[LDA] Ge6STe5 (P1), In substituting for Ge (site 1 of 6), 1 in 12 (remark: doubtful: it includes the strain energy of another functional's geometry): substitution energy = -0.09 eV
[PET-OMAD-S+D3(BJ) (machine-learned potential)] Sb₆S₂Se₃Te₄ (No. 1), substitutional As on the Te site (As_{Te}) (site 4 of 4), 1/8 substitution: substitution energy = 0.32 eV
[LDA] In₂SeS (No. 160), substitutional As on the S site (As_{S}) (site 1 of 2), 1/8 substitution: substitution energy = 1.79 eV
[LDA] Sn₃Ge₃N₈ (No. 6), substitutional Al on the Sn site (Al_{Sn}) (site 2 of 3), 1/6 substitution: substitution energy = -2.20 eV
[MACE-MPA-0 (machine-learned potential)] cubic ZnS, substitutional Se on the S site (Se_{S}), 1/16 substitution: substitution energy = 0.26 eV
[r2SCAN+D3(BJ)] HfSnS₃Se (No. 156), substitutional Br on the S site (Br_{S}) (site 2 of 3), 1/12 substitution: substitution energy = 0.45 eV
[WC] KLiTe (No. 129), substitutional Cd on the Li site (Cd_{Li}), +1.5% (001) epitaxial strain, dopant fraction 1/8 (remark: doubtful: it includes the strain energy of another functional's geometry): substitution energy = 2.18 eV
[SevenNet-l3i5 (machine-learned potential)] Ta2NbC3 (P-3m1), P substituting for C (next to 3 Nb and 3 Ta), 1 in 12: substitution energy = 0.70 eV
[PET-MAD-S 1.6 (machine-learned potential)] InGaAsSb (No. 160), substitutional Pb on the In site (Pb_{In}), 1/7 substitution: substitution energy = 0.89 eV
[PBEsol] Ge₅SiN₈ (No. 6), substitutional S on the N site (S_{N}) (site 2 of 8), 1/16 substitution (remark: doubtful): substitution energy = 3.00 eV
[PET-OMat-S (machine-learned potential)] Ge, substitutional Ga (Ga_{Ge}), 1/32 substitution: substitution energy = 0.14 eV
[LDA] Sc₂InN₃ (No. 71), substitutional C on the N site (C_{N}) (site 1 of 2), 1/15 substitution (remark: doubtful: it includes the strain energy of another functional's geometry): substitution energy = 4.32 eV
[SevenNet-0 (machine-learned potential)] ZrN (No. 139), substitutional Hf on the Zr site (Hf_{Zr}), +3% (001) epitaxial strain, dopant fraction 1/16: substitution energy = -0.16 eV
[PET-OMAD-S+D3(BJ) (machine-learned potential)] WMoSe₂Te₂ (No. 156), substitutional Sb on the Se site (Sb_{Se}) (next to 3 W), 1/8 substitution: substitution energy = 1.50 eV
[PBEsol] Sc3In2N5 (C2/m), Cd substituting for In, 1 in 6 (remark: doubtful: it includes the strain energy of another functional's geometry): substitution energy = 1.45 eV
[PBE] FeCoNi₂B₄ (No. 6), substitutional Al on the Fe site (Al_{Fe}), 1/4 substitution (remark: doubtful: it includes the strain energy of another functional's geometry): substitution energy = 1.42 eV
[PBE] ZrAl₃ (No. 12), substitutional Zn on the Al site (Zn_{Al}) (site 3 of 3), 1/24 substitution: substitution energy = 0.20 eV
[PBE] MgAu2Al (P63/mmc), Sn substituting for Al, 1 in 8: substitution energy = 0.88 eV
[LDA] CsHClF (No. 46), substitutional Se on the Cl site (Se_{Cl}), 1/8 substitution (remark: doubtful: it includes the strain energy of another functional's geometry): substitution energy = 3.44 eV
[PBEsol+D3(BJ)] In₄Se₃S (No. 156), substitutional Hg on the In site (Hg_{In}) (site 3 of 4), 1/16 substitution (remark: doubtful: it includes the strain energy of another functional's geometry): substitution energy = 1.00 eV
[PET-OMAD-S (machine-learned potential)] InAlSb₂ (No. 160), substitutional Si on the Sb site (Si_{Sb}) (next to 3 Al and 1 In), 1/14 substitution: substitution energy = 0.95 eV
[MACE-MPA-0+D3(BJ) (machine-learned potential)] In₂TeSe (No. 186), substitutional Sn on the In site (Sn_{In}) (next to 1 In and 3 Te), 1/16 substitution: substitution energy = 0.23 eV
[PBE] ScInGaN3 (P3m1), Al substituting for Ga, 1 in 4 (remark: doubtful: it includes the strain energy of another functional's geometry): substitution energy = -2.02 eV
[PET-OMAD-S (machine-learned potential)] Hg₂STe (No. 160), substitutional As on the Te site (As_{Te}), 1/7 substitution: substitution energy = 0.73 eV